DFT results

Sr2Ag3AuZn4 (P-4m2) by r2SCAN meta-GGA → Im ε_inter at ħω = 0.5 eV 59, Im ε_inter at ħω = 0.75 eV 40, Im ε_inter at ħω = 1 eV 35, Im ε_inter at ħω = 1.25 eV 33, Im ε_inter at ħω = 1.5 eV 20, Im ε_inter at ħω = 2 eV 12
Zr2TiNbO (P4/mmm) by r2SCAN meta-GGA → Im ε_inter at ħω = 0.5 eV 70, Im ε_inter at ħω = 0.75 eV 47, Im ε_inter at ħω = 1 eV 37, Im ε_inter at ħω = 1.25 eV 32, Im ε_inter at ħω = 1.5 eV 30, Im ε_inter at ħω = 2 eV 23